Q: What does TASK give for orthorhombic GaAl2As3 (space group C222)?
A: The electron band mass is 0.21 mₑ.

Task: estimate the GGA-PBEsol result for TlPbI3 (space group R-3) (remark: doubtful).
Answer: electron band mass 0.57 mₑ

Q: What does GGA-PBEsol give for rhombohedral RaPtBr6 (space group R-3m) (remark: doubtful)?
A: The electron band mass is 0.34 mₑ.

Q: What does rVV10 give for hexagonal LaFI2 (space group P6_3/mmc)?
A: The electron band mass is 1.60 mₑ.

Q: What does r²SCAN give for monoclinic La4SeS3Po2 (space group Cm)?
A: The electron band mass is 0.61 mₑ.

Task: estimate the rVV10 result for AgAsCO (space group P21/m).
Answer: electron band mass 0.62 mₑ

Q: What does r²SCAN give for monoclinic Y4N2S2Se (space group C2/m)?
A: The electron band mass is 1.14 mₑ.

Q: What does rVV10 give for Sn2HfF8 (space group C2/m) (remark: doubtful)?
A: The electron band mass is 1.05 mₑ.

Q: What does mBEEF give for Al3GaP2Bi2 (space group C2) (remark: doubtful)?
A: The electron band mass is 0.09 mₑ.

Task: estimate the r²SCAN result for cubic TiRhAs (space group F-43m).
Answer: electron band mass 0.62 mₑ

Task: estimate the TASK result for rhombohedral Mg3Ga2O6 (space group R3m).
Answer: electron band mass 0.36 mₑ

Task: estimate the vdW-DF3-opt1 result for BaIn2Se2Te2 (space group Cccm) (remark: doubtful).
Answer: electron band mass 0.31 mₑ

Task: estimate the vdW-DF-cx result for cubic RbKO (space group F-43m).
Answer: electron band mass 0.39 mₑ

Task: estimate the GGA-PBEsol result for tetragonal LaY2O4I (space group P4/mmm).
Answer: electron band mass 0.88 mₑ

Q: What does BEEF-vdW give for Zn2TiGeO6 (space group R3)?
A: The electron band mass is 1.52 mₑ.

Q: What does DFT-LDA give for monoclinic Al4GeO8 (space group C2/m)?
A: The electron band mass is 0.42 mₑ.

Q: What does HSE12s+SOC give for monoclinic LaGaOSeS (space group P2_1/m)?
A: The electron band mass is 0.52 mₑ.

Q: What does GGA-PBEsol give for monoclinic ordered GaP0.8Sb0.2 (space group Cm)?
A: The electron band mass is 0.25 mₑ.

Q: What does GGA-PBEsol give for rhombohedral TlVF6 (space group R-3m)?
A: The electron band mass is 2.73 mₑ.

Q: What does GGA-PBEsol give for tetragonal In2SeI4 (space group I4/mmm)?
A: The electron band mass is 0.37 mₑ.

Task: estimate the TASK result for rhombohedral Cd4HgSTe4 (space group R3m).
Answer: electron band mass 0.11 mₑ

Task: estimate the GGA-PBEsol result for rhombohedral Pb2Zn3STe4 (space group R3m) (remark: doubtful: the gap is so narrow that the bands may be inverted).
Answer: electron band mass 0.58 mₑ

Q: What does GGA-PBEsol give for monoclinic Li2PbGeSe3S (space group Cm)?
A: The electron band mass is 0.35 mₑ.

Q: What does r²SCAN give for Rb2K2CdP2 (space group R-3m)?
A: The electron band mass is 0.28 mₑ.